As2SO6 [P21212, orthorhombic]
functional: r2SCAN+rVV10
calculated density: 3.68 g/cm³
decomposition energy ΔEd (compound minus competing phases): -28 meV/atom
cohesion energy: 4.25 eV atom⁻¹

HfNi12Ga3 [Im-3m]
functional: r²SCAN
maximum local magnetic moment: 0.25 Bohr magnetons
Js: 0.16 T
abs(P(EF)): 75 %
energy change from FM to the most stable non-FM ordering: 11 meV per magnetic atom

Na4WO5 [P-1, triclinic]
functional: r²SCAN
depth of the electron polaron state below the conduction band minimum: 2.02 eV
EST (electron): 0.87 eV

Ga2Al3O8 [C2/m, monoclinic]
functional: r²SCAN
bulk modulus: 192 GPa

Cu5Al5Pb2 [Cmmm], (010) surface, slab: large
functional: r²SCAN
hydrogen adsorption energy calculated with the r²SCAN functional: -0.306 eV

Zr4BeN2(130) [Cmcm, orthorhombic]
functional: r²SCAN
surface energy σ: 1.87 J m⁻²

Li3CuAg4(100) [I4/mmm, tetragonal]
functional: r²SCAN
surface energy σ: 0.80 J m⁻²

SnTe5(10-2) [P2/m, monoclinic]
functional: r2SCAN+rVV10
remark: perhaps lowered by a distortion
surface energy σ: 0.29 J m⁻²

Ti2AgBe2(211) [P4/mbm, tetragonal]
functional: r²SCAN
work function Φ: 4.15 eV

Sb4Te3 [R-3m]
functional: r2SCAN+D4
Wulff shape elongation: 1
ECS flatness: 2.19
Wulff area fraction of the main facet family: 44 %
Wulff-shape surface energy Σγ_hkl A_hkl/ΣA_hkl: 0.28 J m⁻²
formation energy E_f of 5 nm NPs: 0.001 eV atom⁻¹

Ho5V2O12 [C2/m, monoclinic]
functional: r2SCAN+rVV10
heat of formation: -3.61 eV atom⁻¹

MgCdO2 [R-3m, rhombohedral]
functional: r2SCAN+rVV10
vertical energy gap from the conduction band edge to the next band up: 4.76 eV
minimum energy spacing between the highest and second-highest valence bands near the band edge: 0.00 eV
minimum eigenvalue of the hole effective-mass tensor: 0.77 m₀
maximum eigenvalue of the hole effective-mass tensor: 2.08 m₀
absolute VBM offset between spin channels: 0.00 eV
splitting between the top two valence bands at the VBM: 1.25 eV

AsS2 [P21, monoclinic], arsenic-site tin (Sn_As)
functional: r2SCAN+rVV10, against HSE06's band edges
donor level below the CBM: 1.67 eV
acceptor level position above Ev: 0.76 eV
deepest defect transition level, from the nearer of the VBM and CBM: 0.76 eV

AgCu2AsTe4 [I-42m, tetragonal]
functional: r²SCAN
heat of formation: -0.06 eV atom⁻¹

KNi2S2(0001) [P-3m1, trigonal], slab: large
functional: BEEF-vdW, on RPBE's structures
BEEF-vdW chlorine adsorption energy E_ads: -2.15 eV

CaSe2O6 [P21/c, monoclinic]
functional: HSE
cell volume per atom: 17.3 A^3/atom